Simulation summary

Calculations on Al3AsSe3 (space group R3m) with DFT-r2SCAN yield a r2SCAN electronic dielectric constant of 6.54.